{"formula": "BaScAuTe3", "sg": "Cmcm", "xc": "HSE06", "theoretical smallest direct gap [eV]": 1.153}
{"formula": "perovskite potassium tantalate", "case": "+3.6% shear, axes [110] and [001]", "xc": "r2SCAN", "remark": "without LO-TO splitting", "highest-frequency Γ mode without LO–TO splitting [cm⁻¹]": 547, "measured": "unstrained KTaO3 (cubic perovskite, Pm-3m): highest zone-centre phonon 838 cm⁻¹ (232 K, infrared reflectance)"}
{"formula": "orthorhombic AuCs2As", "sg": "Cmcm", "case": "at a pressure of 4 GPa", "xc": "PBEsol", "theoretical energy gap [eV]": 0.45}
{"formula": "tetragonal Zn2CdMgS4", "sg": "I-42m", "xc": "HSE06+BSE", "n(589 nm) with excitonic effects": 2.478}